Simulation summary

AcLuSe2 (No. 166)
functional: r2SCAN+rVV10
V/N: 26.3 A^3/atom

CrPbIO6 (No. 149)
functional: r²SCAN
V/N: 13.9 A^3/atom

Rh2LaAs2 (No. 12)
functional: r²SCAN
V/N: 19.4 A^3/atom

PuNp2F11 (No. 72)
functional: r2SCAN+U
V/N: 17.8 A^3/atom

Pt2FeZr6 (No. 38)
functional: r²SCAN
V/N: 19.6 A^3/atom

RhLaSb2 (No. 129)
functional: r2SCAN+rVV10
V/N: 25.0 A^3/atom

Ir2Rh3La8 (No. 12)
functional: r²SCAN
V/N: 31.6 A^3/atom

PdNi3LaB (No. 191)
functional: r²SCAN
V/N: 13.8 A^3/atom